H interstitial in amorphous InGaZnO4 (cooling rate 270 K/ps), Fermi energy at EC, chemical potential set by ½H2 by HSE06 (relaxed in HSE06) (remark: a learned potential made the glass; not checked against measurements) -> σ(E_f) over sites, q = +1 0.25 eV, width (standard deviation) of the distribution of formation energies over sites for charge -1 (hydride centers only at -1) 0.35 eV